Simulation summary

breaking of the Ge–F bond of [GeF4-F]⁻(aq) by a water molecule with the aid of HF, 3 further explicit waters, etchant at 1 mol/L, associative path
functional: LC-ωPBE-D3(BJ)/SMD//B3LYP-D4
remark: this method missed its lab check; the change with temperature is unreliable
decadic logarithm of the Eyring–Polanyi rate per bond in s⁻¹ at 80 °C with etchant at 1 mol dm⁻³: 2.3

one Mo adatom on the Ti(0001) surface biaxially compressed by 1.5%
functional: r²SCAN+rVV10
remark: not checked against measurements; functionals disagree on its spin
lowest-barrier direction's hop activation energy: 0.033 eV

m-hafnium oxide, (Zr_Hf–W_Hf) defect complex, charge 0, spin 1, about C1 symmetry, nucleus: Hf with 7 O at 2.04 to 2.25 Å, 3.41 Å from the atom with the most spin
functional: DD-PBE0 on HSE06 geometries
remark: hardly checked against measurements for such a metal; the isotropic part lacks core polarization
¹⁷⁷Hf Fermi contact hyperfine interaction: 8.58 MHz
axial part (A∥ − A_iso)/2 of the ¹⁷⁷Hf hyperfine tensor: 0.29 MHz

4H-SiC(0001) with each surface Si atom singly terminated by hydrogen, those unreacted Si-H bonds that were held in place (7 per cell) around the step Si-H* + HfCl4 → Si-HfCl3* + HCl, 1.0 nm² cell
functional: finite-field PBEsol
remark: not checked against measurements; each bond is taken as a local mode
combined infrared band strength of their stretches prior to the step, for polarisation normal to the surface: 87 km/mol

the aqueous half-reaction [AsO3(C6H5O2)]²⁻ + 2 H⁺ + 2 e⁻ ⇌ [AsO(C6H4O2)(OH)]²⁻ + H2O, ligand, in any protonation state: catecholate
functional: r²SCAN-D4/SMD//B3LYP-D4 with 12 explicit outer waters
remark: the method's mean absolute error on like measurements is 0.30 V
standard potential E° vs. SHE: 0.31 V

subsurface interstitial H under the Pd(111) surface, 1.7 H atoms/nm², most stable site 2.15 to 4.3 Å deep
functional: BEEF-vdW on rescaled rev-vdW-DF2 geometries
ΔE_abs for ½ H2(g) → H(abs) (exothermic negative): 0.12 eV

gas-phase dissociation MnCp(CO)2(NH3)⁻ (in loosely held pieces) → Mn(CO)2(NH3) + Cp⁻
functional: ωB97M-V//ωB97X-D3(BJ)
remark: not checked against measurements; the double hybrid and the other functionals disagree; spin-contaminated
D(0 K): 2.56 eV

yttrium interstitial in amorphous TaN, relaxed from the largest voids, mean over sites
functional: RPBE on r²SCAN geometries
remark: the same calculation in r2SCAN missed its lab check; a learned potential made the glass; an estimate, as the glass settled further at some sites; single hops understate the barrier to diffusion
E_sol(TS) of the lowest-barrier hop, ref. bulk Y: 1.87 eV

non-crystalline In-Ga oxide of metal composition In:Ga = 1:5, O atom (bonded to 3 Ga; 2.94 Å from the defect) at an O vacancy holding one H (charge +1; as H on metal; the missing O was bonded to 3 Ga; nearest metals Ga at 1.9 Å, Ga at 2.2 Å, Ga at 2.5 Å, Ga at 3.4 Å and Ga at 3.4 Å)
functional: DFT (r2SCAN)
remark: such values missed their lab check; a learned potential made the glass; includes a lasting rearrangement of the glass
¹⁷O quadrupole coupling C_Q (eQV_zz/h): -4.89 MHz
η (EFG): 0.88

rutile SnO2 (space group P42/mnm), F on O's site next to Ga on Sn's site, charge +1, spin 1/2, about Cs symmetry, nucleus: Sn with 6 O at 2.05 to 2.09 Å, 4.86 Å from the atom with the most spin, mean of 2 alike
functional: r²SCAN on HSE06 geometries
net spin within the atom's Voronoi cell: 0.000 electrons

clean Ge(100)-p(2×2) with buckled dimers, band of the skeletal bend at N bonded to two C, Ge and Hf (mixed with the skeletal bend at Ge bonded to three Ge and N; rock of CH3 bonded to C; the highest in wavenumber of 3 such; one mode per cell) at the reacting site after the step Hf(NEtMe)4 → Hf(NEtMe)3* + NEtMe*, 1.3 nm² cell
functional: rev-vdW-DF2
remark: the product may have lower forms
harmonic normal-mode frequency: 543 cm-1

silicon-I, (N_Si–Ge_Si) defect complex, net spin 0 μB at charge +1 and 1 μB at charge 0
functional: DD-r²SCAN
offset ΔQ of the potential energy curve minima for charge states +1 and 0: 3.92 amu^½ Å
maximum atomic displacement between charge states +1 and 0: 0.46 Å